{"compound": "a-InGaZnO4 (cooling rate 3 K/ps)", "system": "Ga atom (neighbours O at 1.84, 1.84 and 2.02 Å; nearest metal Zn at 2.78 Å; 2.04 Å from the defect) with the most spin in its sphere at an O vacancy (charge +1; the missing O was bonded to 1 In, 1 Ga and 2 Zn; nearest metals Zn at 1.9 Å, Ga at 2.0 Å, In at 2.5 Å, Zn at 2.9 Å and Ga at 3.7 Å)", "method": "HSE06 on r2SCAN geometries", "remark": "a learned potential made the glass; this form is never the stable one in HSE06", "s contribution to the local spin moment in the PAW sphere [electrons]": 0.164, "p component of the local spin magnetization in the PAW sphere [electrons]": 0.126, "spin-up minus spin-down d occupation in the atom's PAW sphere [electrons]": 0.005}